{"compound": "Zn replacing Si at a (110) twin boundary in NiSi (MnP-type)", "system": "with 1.47 solute atoms per square nanometre", "method": "r2SCAN meta-GGA", "remark": "not checked against measurements", "segregation energy from the same sort of site in bulk NiSi (negative if bound) at the most stable site [eV]": -0.35}